{"formula": "hydroxylated monoclinic HfO2(-111), with 2.3 terminal OH and 2.3 bridging OH per nm²", "case": "surface Hf atom (bonded to 6 O, and to N of the adsorbate; 1.7 Å below the adsorbate-free surface's top heavy atom; one of 2 alike) beside the adsorbed product of the step O-H* + Hf(NEt2)4 → O-Hf(NEt2)3* + HNEt2, coverage 0.76 per nm²", "xc": "r2SCAN+rVV10", "remark": "the product may have lower forms", "shortest Hf–O bond [Å]": 2.10, "d_max(Hf–O) [Å]": 2.29, "r(Hf_surf–N_ads) [Å]": 2.41}